barium-doped TiO2 anatase (1 Ba in place of titanium and 1 vacant oxygen site in 8 formula units), lowest-energy configuration in the search, zero-stress geometry, symmetry Cm by r²SCAN+rVV10 (remark: not checked against measurements; the anatase cell is probably only metastable; the anatase cell is partly reconstructed; functionals give different space groups) => mean titanium–ligand distance 1.905 Å, shortest Ti–X bond (X = any bonded atom) 1.787 Å, Ti-site ECoN 5.1, maximum deviation of titanium from its ideal crystallographic position 0.65 Å, mean barium–ligand distance 2.708 Å, shortest Ba–X bond (X = any bonded atom) 2.538 Å
the reaction SiHCl* → SiCl* + H* on Si-terminated tetragonal WSi2(112) by rev-vdW-DF2 (remark: not checked against measurements) => ΔE_r (each adsorbed species calculated separately) -0.16 eV
surface decomposition of RuH2(PF3)* to RuH(PF3)* + H* on the Al termination of RuAl(100) by harmonic transition-state theory on optB88-vdW//rev-vdW-DF2 (remark: the same calculation in rev-vdW-DF2 missed its lab check on barriers) => decadic logarithm of the forward rate coefficient in s⁻¹ at 200 °C 3.1, decadic logarithm of the forward rate coefficient in s⁻¹ at 300 °C 4.9, decadic logarithm of the forward rate coefficient in s⁻¹ at 400 °C 6.3, log10(k_rev/s⁻¹) at 300 °C, per site at unit coverages 10.1
gas-phase dissociative electron attachment e⁻ + ZnEt(NMe2) → Zn(NMe2)⁻ + C2H5 by PBE0-D3(BJ)//ωB97X-D3(BJ) (remark: not checked against measurements) => thermodynamic energy threshold E_thr at 0 K 1.50 eV
PSG with a 1:8 P:Si atomic ratio (modeled as Si32P4O74), reaction P-O + NH3 → P-NH2 + H-O of one molecule with one P-O bond, one representative bond, r = 1.57 Å, attacked atom P (neighbors O ×4), leaving atom O (neighbors P ×1, Si ×1, bond angle 134°) by rev-vdW-DF2 on r²SCAN+rVV10 geometries (remark: not checked against measurements; the glass is a bond-switching model) => E(pre-reaction complex) − E(empty glass) − E(free molecule) -0.38 eV
amorphous In2O3, O atom (bonded to 3 In; 2.93 Å from the defect) at an O vacancy holding one H (charge +1; as H on metal; the missing O was bonded to 3 In; nearest metals In at 2.2 Å, In at 2.2 Å, In at 2.3 Å, In at 3.8 Å and In at 3.8 Å) by HSE06 on r²SCAN geometries (remark: such values missed their lab check; a learned potential made the glass) => C_Q (e²qQ/h) of ¹⁷O 5.35 MHz
the second intermediate in the aqueous cleavage of the Ge-O bond of Ge(OH)3-OH by F⁻, 3 further explicit waters, etchant at 1 mol/L, associative path; at this point: adduct by ωB97M-V/SMD//B3LYP-D4 => Ge-O Wiberg bond order (bond to the leaving group) 0.40, IAO-derived charge of the germanium center 1.76 e, charge of the departing O atom in the intrinsic atomic orbital basis -0.72 e, Ge–F Wiberg index for the newly created bond 0.49
gaseous Mo(CO)(NH3), name: ammine(carbonyl)molybdenum by ωB97M-V//ωB97X-D3(BJ) => spin degeneracy of the electronic ground state 5
(Y, Si)-codoped ZrO2 in the antipolar Pbca structure (12.5% and 6.25% cation substitution, respectively, with compensating vacancies at 3.12% of O sites), zero stress, one Zr26Y4Si2O62 special quasirandom structure (SQS) by r²SCAN+rVV10 (remark: not checked against measurements) => energy relative to the polar orthorhombic Pca2_1 phase 6.8 meV per formula unit
β-trisilicon tetranitride (P6_3/m), As_Si by HSE06 (remark: the host's gap may be too narrow; this method missed its lab check) => (+1/-1) defect level above the top of the valence band 3.13 eV, (+1/-1) defect level below the bottom of the conduction band 2.63 eV, (-1/-3) defect level above the top of the valence band 4.90 eV, (-1/-3) defect level below the bottom of the conduction band 0.87 eV
gaseous BF2(NH2), name: aminodifluoroborane by ωB97M-V//ωB97X-D3(BJ) => positive-ion energy change on relaxing from the neutral's geometry -0.49 eV
w-aluminium nitride, C_i, charge +2, atom: N with 1 C at 1.19 Å and 3 Al at 2.09 Å, 1.2 Å from the defect by r²SCAN ΔSCF (remark: such values missed their lab check) => N 1s core-level shift relative to the perfect crystal 4.59 eV, initial-state contribution to the N 1s core-level shift relative to the perfect crystal 4.54 eV, final-state contribution to the N 1s core-level shift relative to the perfect crystal 0.05 eV
surface reaction SiH3OC(CH3)(CHC(CH3)(O))(ads) → acac(ads) + SiH3(ads) on CoSi2(111) with Si termination, acac: acetylacetonate by rev-vdW-DF2 => O-Si bond length in the transition state (breaking bond) 2.21 Å, magnitude of the imaginary frequency at the transition state in the rigid-slab approximation 192 cm-1, net charge on the adsorbate at the saddle point (Bader partitioning) -0.46 e, ZPVE correction to the forward barrier height -0.04 eV
copper interstitial in amorphous Ta36Si14N50, initially placed in the largest voids and relaxed, averaged over sites by RPBE on r²SCAN geometries (remark: not checked against measurements; a learned potential made the glass; the glass settled further at some sites) => solution energy referenced to bulk Cu 0.84 eV
(111)-oriented TiN with one NH on every N site of the next growth layer, surface Ti atom (bonded to 6 N; 3.5 Å below the surface's top heavy atom; one of 12 alike) by r²SCAN ΔSCF on r²SCAN+rVV10 geometries (remark: its lab check passed, but had no case like this; an idealized termination; its calibration, in a metal, may not carry over) => Ti 2p3/2 XPS peak position on a Fermi-referenced binding-energy scale calibrated with one measured line 454.71 eV
gas-phase reaction SiH3OCH(CH2N(CH3)2)(CH3) → SiH3OCH(CH2NCH3)(CH3) + CH3 by a collision-limit estimate on CCSD(T)//PBE0-D3(BJ) with Lindemann falloff (remark: not checked against measurements) => common logarithm of an upper bound to k in s⁻¹ at 300 °C, N2 bath gas at 100 Pa -10.1